First-principles data

## cubic Laves phase PuRu₂, neutral ruthenium-on-plutonium antisite, supercell of 24 atoms
DFT-LDA results
electronic DOS in a window of about ±0.4 eV centered on the Fermi energy: 2.190 states/eV per atom
spin polarization around the Fermi energy: 50.91 %
total magnetization of the cell: 26.51 μ_B
largest atomic spin magnetic moment: 4.399 μ_B